Simulation summary

crystal & system & theory & remark & result \\
\hline
Si0.5Ge0.5(100) with coadsorbed OH (on every dimer Si) and H (on every dimer Ge) in an alternating-side pattern along the row & etch step (*Ge)(*GeH)(*Si)Si(OH) + HF(g) → (*Ge)(*Si)SiF(OH) + *GeH2 (HF breaking the Si-Ge dimer bond), at the Si that starts bonded to O at 1.66, Si at 2.36, Ge at 2.40 and Ge at 2.46 Å, whose 2.46 Å bond breaks, 1.22 nm² cell & r²SCAN+rVV10 & not checked against measurements; one random arrangement of the alloy & energy change on adsorption of the intact reactant (negative if bound) -0.67 eV; E(product) − E(separated reactants) -1.52 eV \\
H-covered Si(111) & reaction Ge2H6(g) + H* → GeH3* + GeH4(g) (exchange with a surface group; the molecule's Ge atom gives one of its own H atoms to the leaving group, and takes the surface's) at a surface Si atom, 1.15 nm² cell & ωB97M-V//r²SCAN+rVV10 & not checked against measurements & energy of adsorption before reaction, with negative values for bound states -0.28 eV; overall reaction energy, from separated reactants to separated products -0.20 eV; energy of the adsorbed products relative to the separated reactants, before desorption -0.41 eV; desorption energy of the gas-phase product 0.21 eV \\
amorphous SiO2 with 4.1 OH per nm² & etch step (*O)SiF3 + H2(g) → *OH + SiHF3(g) (H2 breaking the last Si-O back bond; once the site has reacted with 2 HF), at the Si that starts bonded to F at 1.56, F at 1.57, F at 1.57 and O at 1.60 Å, whose 1.60 Å bond breaks, 1.45 nm² cell & r²SCAN+rVV10 & not checked against measurements; one patch of a glass that a learned potential made; one site of one small amorphous model; the surface is metastable, as it has a lower form & energy change on adsorption of the intact reactant (negative if bound) -0.08 eV; energy of the separated products relative to the separated reactants 1.35 eV; ΔE_rxn (separated reactants → separated products, best site found) 1.16 eV; reaction energy before product desorption (relative to isolated reactants) 0.89 eV \\
hydroxylated m-ZrO2(-111) with 4.5 bridging OH groups per nm² & reaction O-H* + GaMe3 → O-GaMe2* + CH4 (first ligand exchange), 1.33 nm² cell & ωB97M-V//r²SCAN+rVV10 & not checked against measurements & energy of adsorption before reaction, with negative values for bound states -1.37 eV; overall reaction energy, from separated reactants to separated products -0.99 eV; reaction energy from separated reactants to separated products, best site found -1.90 eV; energy of the adsorbed products relative to the separated reactants, before desorption -1.24 eV; desorption energy of the gas-phase product 0.26 eV \\
Ge(111), with one H on each top Ge atom & etch step (*Ge)SiHF2 + HF(g) → *GeH + SiHF3(g) (HF breaking the last Si-Ge back bond), 1.25 nm² cell & r²SCAN+rVV10 & not checked against measurements & energy change on adsorption of the intact reactant (negative if bound) -0.27 eV; energy of the separated products relative to the separated reactants -1.30 eV; reaction energy before product desorption (relative to isolated reactants) -1.47 eV; desorption energy E_des of the volatile product 0.17 eV \\
β-Si3N4(0001) functionalized with 6.0 NH2 and 6.0 NH per square nanometer & reaction N-SiH2I* + H → N-SiH2* + HI (ligand's removal by a hydrogen atom; following N-H* + SiH2I2 → N-SiH2I* + HI; the grafted Si is bonded to one NH of the surface), 1.50 nm² cell & HSE06-D3(BJ)//r²SCAN+rVV10 & not checked against measurements; no other adsorption site was searched & energy change on reactant adsorption (adsorbed minus separated) -0.06 eV \\